First-principles data

Q: What does r²SCAN give for LaNiGe2 (Cmcm)?
A: The root-mean-square Fermi velocity is 0.55 ×10⁶ m/s, the Allen–Dynes logarithmically averaged phonon energy is 15 meV, the ħω̄_2 is 17 meV, the electron-phonon coupling constant λ times mean square phonon energy is 110 meV², the λ-weighted median phonon energy is 15 meV and the high-energy cut-off of the phonon spectrum is 31 meV.